DFT results

[HSE] defect complex V_O + 2 H near the heterointerface of an amorphous Al2O3 film on amorphous InGaZnO4, 1.2 Å into the a-Al2O3 from interface 1 (remark: one site in one model; includes a wider rearrangement of the stack; a lower structure may be missing; the passivant doesn't stay bonded at the defect; its depth differs with its charge; not checked against measurements): H binding energy, positive when bound, referenced to 2 separate H_i 5.2 Å into a-Al2O3, EF at the CBM of a-InGaZnO4 = -0.42 eV